Simulation summary

r2SCAN+rVV10 run on HI2Sr (C2/m) finished: average volume per atom = 35.0 Å^3/atom
DFT (r2SCAN) run on Sr2YBiO6 (Fm-3m) finished: average volume per atom = 15.3 Å^3/atom
r2SCAN+rVV10 run on Sr2GaGeAs (P21/m) finished: average volume per atom = 29.0 Å^3/atom
r2SCAN+U run on CuLi4Ni3O8 (C2/m) finished: average volume per atom = 8.5 Å^3/atom
DFT (r2SCAN) run on Al12Ta (Im-3) finished: average volume per atom = 17.0 Å^3/atom
DFT (r2SCAN) run on Ge7P12Sr (R-3) finished: average volume per atom = 21.5 Å^3/atom
DFT (r2SCAN) run on Na5O5Tl2 (C2/m) finished: average volume per atom = 14.6 Å^3/atom
DFT (r2SCAN) run on Au5Cr (Cmmm) finished: average volume per atom = 17.2 Å^3/atom
DFT (r2SCAN) run on CaPd3S4 (Pm-3n) finished: average volume per atom = 18.5 Å^3/atom
r2SCAN+U run on Cu2F8NaYb (I422) finished: average volume per atom = 12.0 Å^3/atom
DFT (r2SCAN) run on ScNiP (P21/m) finished: average volume per atom = 13.8 Å^3/atom
DFT (r2SCAN) run on GaPt6Sc (P4/mmm) finished: average volume per atom = 15.3 Å^3/atom
DFT (r2SCAN) run on BaSrCu3CmO7 (Pmm2) finished: average volume per atom = 13.1 Å^3/atom
DFT (r2SCAN) run on NaBiMoO4(SO4) (I-4) finished: average volume per atom = 12.6 Å^3/atom
DFT (r2SCAN) run on AlOSc3 (P63/mmc) finished: average volume per atom = 17.1 Å^3/atom
r2SCAN+U+rVV10 run on AgFeCl5 (C2/c) finished: average volume per atom = 26.3 Å^3/atom
DFT (r2SCAN) run on AgTiZn6 (Amm2) finished: average volume per atom = 14.9 Å^3/atom
r2SCAN+U run on CoO6RhSr3 (C2/c) finished: average volume per atom = 13.4 Å^3/atom
DFT (r2SCAN) run on GaIr4TiZn2 (P4/mmm) finished: average volume per atom = 13.8 Å^3/atom
r2SCAN+rVV10 run on KRuHCl6 (P-1) finished: average volume per atom = 22.6 Å^3/atom
DFT (r2SCAN) run on CaIr5Ti4 (P4/mmm) finished: average volume per atom = 15.8 Å^3/atom
DFT (r2SCAN) run on IrLi4O5 (P-1) finished: average volume per atom = 8.8 Å^3/atom
DFT (r2SCAN) run on Cu3KSe2 (C2/m) finished: average volume per atom = 19.6 Å^3/atom
r2SCAN+rVV10 run on K4La3PuTe8 (R-3m) finished: average volume per atom = 37.9 Å^3/atom